Simulation summary

crystal, space group, system, functional, remark, result
orthorhombic Zn4SnS5, No. 44, on the lattice of SnZn4Se5, GGA-PBEsol, "doubtful: the cells may differ in a second way, such as a distortion that only some of them made, so their differences needn't come from the stated change; without LO-TO splitting", highest-frequency Γ mode without LO–TO splitting 279 cm-1
rhombohedral AlB4N4P, No. 160, +1.2% shear strain between [11-20] and [1-100], rev-vdW-DF2, -, calculated E_gap 0.00 eV
trigonal Zn4CdMgS6, No. 156, -, r2SCAN meta-GGA, -, cell volume per atom 21.0 Å^3/atom
rhombohedral BiRbTe2, No. 166, -, rSCAN, -, formation enthalpy -0.71 eV atom⁻¹